Simulation summary

[r²SCAN] LaInSeTe (R3m, #160): ΘD (elastic) = 173.4 K
[GGA-PBEsol] ordered Mg0.5Zn0.5LaIn (Immm, #71): ΘD (elastic) = 217.3 K
[GGA-PBEsol] full-Heusler ZrCo2Ga (Fm-3m, #225): ΘD (elastic) = 418.8 K
[HSE] Ta2Ge (I4/mmm), on the lattice of Ta2Sn: ΘD (elastic) = 296.1 K
[GGA-PBEsol] Ag2MnSnS4 (I-4, #82): ΘD (elastic) = 210.4 K, directionally averaged hole effective mass (harmonic mean) = 0.444 mₑ
[HSE] W2Pd3Pt3 (C222, #21): ΘD (elastic) = 348.8 K
[r²SCAN] LiAgGa2Se4 (I-4): ΘD (elastic) = 227.4 K
[GGA-PBEsol] InSb (indium antimonide) (R3m, #160), with the lattice vectors of BiSb: ΘD (elastic) = 141.3 K [expt.: unstrained InSb (zincblende, F-43m): Debye temperature 200 K (from elastic constants)]